First-principles data

| formula | system | functional | result |
|---|---|---|---|
| gas-phase reaction IrF<sub>6</sub> + N<sub>2</sub>H<sub>4</sub> → Ir(NH<sub>2</sub>NH)F<sub>5</sub> + HF | - | ωB97X-D3(BJ) | length of the reacting Ir–F bond in the first reactant 1.83 Å; Mayer bond order (MBO) of the reactive Ir–F bond in the first reactant 0.96; q<sub>Hirshfeld</sub>(Ir) in the first reactant 0.87 e; length of the hydrogen–nitrogen bond that reacts in the second reactant 1.02 Å; H–N Mayer bond order in the second reactant (reacting bond) 0.99 |
| gaseous IrFCl⁻ | triplet, anion of: chlorofluoroiridium | ωB97X-D3(BJ) | Ir–F distance 1.934 Å; Ir–Cl distance 2.248 Å; ∠Cl–Ir–F 180 ° |